DFT results

MgBe₂Se₃ (Cmc2₁, #36), temperature: 300, grain: 20, mass of: Be, mass: 40.0
functional: Boltzmann equation in r2SCAN, with Be's mass set to 40
average lattice thermal conductivity at room temperature for a grain size of 20 nm (BTE, r2SCAN, atomic mass of one element modified): 4.01 W/(m·K)

LiGaGe-type LiBeSb (P6₃mc, #186), temperature: 300, grain: 20, mass of: Be, mass: 65.4
functional: Boltzmann equation in r2SCAN+rVV10, with Be's mass set to 65.4
average lattice thermal conductivity at room temperature for a grain size of 20 nm (BTE, r2SCAN, atomic mass of one element modified): 2.88 W/(m·K)